Q: What does ωB97M-V//r²SCAN+rVV10 give for (3-aminopropyl)triethoxysilane adsorbed on α-cristobalite SiO2(101) with 4.9 single silanols per nm² (molecularly adsorbed at 0.61 per nm²) (remark: the same calculation in r2SCAN+rVV10 missed its lab check)?
A: The ΔE_ads (negative means binding) is -1.54 eV.